Computed values

gaseous Ni(CO), name: carbonylnickel by ωB97M-V without VV10//ωB97X-D3(BJ) (remark: not checked against measurements) → static electronic polarizability (α_xx + α_yy + α_zz)/3 6.84 Å^3